First-principles data

Within HSE06, HfAl5 in Cmmm, orthorhombic (uniaxial [001] strain of +2%, laterally clamped) is found to have a computed electronic band gap of 0.00 eV.

Within AM05, Ga2In2BN5 in Imm2, orthorhombic is found to have a computed electronic band gap of 0.76 eV.

NbTe2Cl2 in C2/m, monoclinic was studied in HSE06+D3(BJ), where its computed electronic band gap equals 0.53 eV.

In2Ga2S3Se in Cm, monoclinic (+3% (100) biaxial strain, out-of-plane dimension fixed) was studied in HISS, where its computed electronic band gap equals 1.68 eV.

Within HSE06, Li2SrSe2 in P-3m1, trigonal is found to have a computed electronic band gap of 3.83 eV.

Within evGW0@r²SCAN, magnesium sulphide in P4_2/mnm, tetragonal (using the MgSe cell parameters) is found to have a computed electronic band gap of 4.81 eV.

BeZnSn2P2As2 in P1, triclinic (using the BeZnGe2P2As2 cell parameters) was studied in PBEsol, where its computed electronic band gap equals 0.53 eV.

Within r²SCAN+D3(BJ)-ATM, Hg3MgSe4 in R3m, rhombohedral is found to have a computed electronic band gap of 0.00 eV.

Within HSE06, Ba2Zn2SiPb in P-6m2, hexagonal (+1.5% shear deformation between [1-100] and [11-20]) is found to have a computed electronic band gap of 0.00 eV.

Y2ScInN4 in I4/mmm, tetragonal was studied in TASK, where its computed electronic band gap equals 1.36 eV.

Pt3ZrS5Te3 in P3m1, trigonal was studied in HSE06+D3(BJ), where its computed electronic band gap equals 0.00 eV.

Within r²SCAN+SOC, Ba2ScRuO6 in Fm-3m, cubic (remark: not the ground state) is found to have a computed electronic band gap of 0.57 eV.

LuScIn2N4 in I4/mmm (at 8 GPa) was studied in DSH+SOC, where its computed electronic band gap equals 1.44 eV.

CsAgPo in P4/nmm (+1% biaxial strain in the (001) plane) was studied in CAM-B3LYP+SOC, where its computed electronic band gap equals 2.39 eV.

Within HSE06, TiNb5Sb2 in P-4m2, tetragonal is found to have a computed electronic band gap of 0.00 eV.

Within LDA, Li4IClBr2 in I-4 is found to have a computed electronic band gap of 4.47 eV.

Ga3SbTe2 in P-3m1, trigonal was studied in PBEsol, where its computed electronic band gap equals 0.00 eV.

Within PBEsol, Rb2NaP in P63/mmc is found to have a computed electronic band gap of 0.31 eV.

Sr4Sb2O in I4mm, tetragonal was studied in TASK, where its computed electronic band gap equals 2.02 eV.

Within HLE17, B4CO4 in I-4, tetragonal (at 10 GPa) is found to have a computed electronic band gap of 6.79 eV.

Within r²SCAN+D3(BJ)-ATM, Sr3Ti2ZrO9 in P-3m1, trigonal (+1.2% (0001) biaxial strain) is found to have a computed electronic band gap of 2.54 eV.

Within HSE06, TiPdPtTe3Se3 in R3 is found to have a computed electronic band gap of 0.48 eV.

Within HSE06, Pb2Zn2Se3Te in Pm is found to have a computed electronic band gap of 1.38 eV.

Within SCAN, alpha-germanium monotelluride in R3m, rhombohedral (uniaxial [11-20] strain of +3%, laterally clamped) is found to have a computed electronic band gap of 0.41 eV. Experimentally, unstrained GeTe (R3m) has an optical gap of 0.5 eV.

Cu4Zn2Al in I4/mmm was studied in r2SCAN, where its computed electronic band gap equals 0.00 eV.

Na2Mg2SbAs in P4/nmm, tetragonal (m/n superlattice, m = 2, n = 2) was studied in evGW0@r²SCAN, where its computed electronic band gap equals 2.08 eV.

Os2Se5 in C2/m was studied in HSE06, where its computed electronic band gap equals 0.00 eV.

Within HSE06, Ba2RuH6 in Fm-3m, cubic is found to have a computed electronic band gap of 3.23 eV.

Within HSE06, W2CuPd3 in Pmm2 is found to have a computed electronic band gap of 0.00 eV.

Li2HgBr2I2 in P1 was studied in r2SCAN, where its computed electronic band gap equals 2.57 eV.

Sr4AsBiO in I4mm was studied in r2SCAN, where its computed electronic band gap equals 1.47 eV.

Within BEEF-vdW, Pb4Hg2Se5Te in P-3m1, trigonal is found to have a computed electronic band gap of 0.00 eV.